DFT results

dried amorphous SiO2 substrate with exposed, strained silicon sites and 1.4 × 10¹⁴ free OH groups per cm², Si atom (bonded to 2 H and 2 N) of intact adsorbed SiH2(NEt2)2, coverage 0.69 per nm² / HSE06 ΔSCF on r2SCAN+rVV10 geometries (remark: not checked against measurements; one small patch, and a learned potential made the glass; the surface is metastable, as it has a lower form; at best metastable, as a reacted form is lower) / Si 2p3/2 chemical shift relative to Si bonded to 2 H and 2 N in gaseous bis(diethylamino)silane: 1.40 eV